DFT results

* InAlP2 in P-4m2, Be on Al's site: r2SCAN with HSE06 band edges (remark: this method missed its lab check) maximum stable charge state 0.00 e, lowest thermodynamically stable charge state -1 e
* ordered Mg$_{0.75}$Cd$_{0.25}$Te in P$\bar{4}$3m, Pd$_{\mathrm{Cd}}$, ordered alloy: DD-RSH-CAM maximum stable charge state 1 e, lowest thermodynamically stable charge state -2 e